First-principles data

| formula | space group | method | remark | ΔE relative to the C2/m ordered structure (33% unlike pairs) [meV/atom] |
|---|---|---|---|---|
| ZrHfS4 | P-1, #2 | r2SCAN+rVV10 | doubtful: it includes the strain energy of another functional's geometry | 0.218 |